According to r²SCAN, the strontium palladium sulfide Sr5Pd4S in P-4m2 has a magnetic moment of 0.0 μB per atom.